Calculated properties

Within a mean-field microkinetic model on optB88-vdW//rev-vdW-DF2 (worse than guessing on published processes), three-reactant thermal ALD of ruthenium on the Ru(0001) facet, with a [RuCl2(CO)3]2 dose, then a NH3 dose, then a H2 dose (doses: 10 Pa for 2 s then 100 Pa for 10 s then 100 Pa for 10 s, with 5 s purges) (remark: this model missed its lab check; the model has no sink for the precursor's carbon, so any that stays limits growth; unlimited, CVD-like growth from an endless supply of gas) is found to have a net Ru growth per cycle at 400 °C of 14 atoms/nm².